r²SCAN+D4 predicts that silver mercuric iodide (Ag2HgI4) (space group I-4, No. 82) has a net magnetization of 0.00 Bohr magnetons per atom.
r²SCAN+rVV10 gives monoclinic thorium dicarbide a ΔEf of -0.40 eV per atom. Experimentally, it has a formation enthalpy of -117.2 kJ/mol (monoclinic, 298 K).
DFT (r2SCAN) gives intermetallic NaTmTl4Pb2 (space group I4/mmm, No. 139) a crystallographic density Dx of 10.76 g cm⁻³, an E_compound − E_competing phases of 39 meV per atom and a N(EF) of 0.39 per eV per atom.
r²SCAN+rVV10 predicts that Li2CrI6 (space group C2/m) has a calculated energy gap of 0.22 eV.
DFT (r2SCAN) gives GaBP2 (space group R3m, No. 160) a net magnetization of 0.00 Bohr magnetons per atom.
r²SCAN+rVV10 gives MnSbO4 (space group Cmmm, No. 65) a ΔEf of -1.85 eV per atom.
r²SCAN, from the optical spectrum predicts that intermetallic Mg2Zn (space group I4/mmm, No. 139) has a free-carrier plasma energy of 8.51 eV.
a learned potential, harmonic, on a structure that the potential relaxed and DFT didn't gives K2PdSe4 (space group C2/m) (element: K) a lowest zone-center optical phonon frequency (MLIP, imaginary shown as negative) of 57 1/cm, a ML-potential frequency of the top Gamma-point phonon excluding the LO shift of 271 1/cm, a lowest vibrational wavenumber among modes that double the unit cell (machine-learned force field, negative when imaginary) of 31 1/cm, a wavenumber of the largest imaginary mode from a machine-learned force field (written as negative, 0 if absent) of 0 1/cm, a highest phonon wavenumber calculated with a machine-learning force field of 272 1/cm and a first moment of the normalised phonon DOS from a machine-learned potential of 132 1/cm.